DFT results

r2SCAN+SOC run on orthorhombic Au₃Ag₄ (Immm) finished: ΔE_f = -0.07 eV/atom
HSE06 run on tetragonal Sr₂SeH₂ (I4/mmm) finished: ΔE_f = -1.22 eV/atom
r²SCAN run on TaIrSi (F-43m) finished: ΔE_f = -0.84 eV/atom
PET-OMat-S (machine-learned potential) run on orthorhombic HfMoC (Fmmm) finished: ΔE_f = -0.01 eV/atom
LDA run on tetragonal Al₅P₄Sb (I4̄) (remark: doubtful: it includes the strain energy of another functional's geometry) finished: ΔE_f = -0.52 eV/atom
HSE06 run on cubic Ba₃InO (Pm3̄m) (remark: doubtful: it includes the strain energy of another functional's geometry) finished: ΔE_f = -1.29 eV/atom
SCAN run on rhombohedral Sr₂AuN (R3m) (remark: doubtful: it includes the strain energy of another functional's geometry) finished: ΔE_f = -0.79 eV/atom
SOGGA run on monoclinic Fr₂Li₃I₅ (C2/m) finished: ΔE_f = -1.44 eV/atom
PET-OMat-S (machine-learned potential) run on trigonal Ni₂HfAs₂ (P3̄m1) finished: ΔE_f = -0.55 eV/atom
r2SCAN+D3(BJ)-ATM run on Al6PAs5 (P-4m2) finished: ΔE_f = -0.63 eV/atom
GGA-PBEsol run on trigonal Si₅C (P3m1) finished: ΔE_f = 0.27 eV/atom
GGA-PBEsol run on orthorhombic Au₆LiAg (Cmmm) (remark: doubtful: it relaxed to a cell whose proportions differ from the given one's by over 8%) finished: ΔE_f = -0.19 eV/atom
LDA run on monoclinic RbAsS₂ (Cc) (remark: doubtful: it includes the strain energy of another functional's geometry) finished: ΔE_f = -0.67 eV/atom
LDA run on cubic TaPtCuZn (F4̄3m) (remark: doubtful: it includes the strain energy of another functional's geometry) finished: ΔE_f = -0.29 eV/atom
r²SCAN run on orthorhombic Sr₂OI₂ (Ibam) finished: ΔE_f = -2.50 eV/atom
r2SCAN+SOC run on cubic MgRuPtAl (F4̄3m) (remark: doubtful: it includes the strain energy of another functional's geometry) finished: ΔE_f = -0.74 eV/atom
GGA-PBEsol run on SrMgO2 (R-3m) finished: ΔE_f = -2.60 eV/atom
HSE06 run on orthorhombic Ga₂Al₄N₃As₃ (Pmm2) (remark: doubtful: it includes the strain energy of another functional's geometry) finished: ΔE_f = -0.61 eV/atom
PBEsol+D3(BJ) run on trigonal CaBi₂O₆ (P3̄1m) finished: ΔE_f = -1.38 eV/atom
r²SCAN run on cubic Sc₆In₂O (Fm3̄m) finished: ΔE_f = -1.05 eV/atom
r²SCAN run on MoSi2-type AlAu₂ finished: ΔE_f = -0.31 eV/atom; vs experimental value: AlAu2 (γ): formation enthalpy = -104.7 kJ/mol
HSE06 run on tetragonal CuHf₂P₃ (P4̄m2) finished: ΔE_f = -0.85 eV/atom
PET-OMat-S (machine-learned potential) run on TaIrPtNi (I-4m2) finished: ΔE_f = -0.58 eV/atom
GGA-PBEsol run on monoclinic GaAl₄As₂N₃ (C2) finished: ΔE_f = -0.72 eV/atom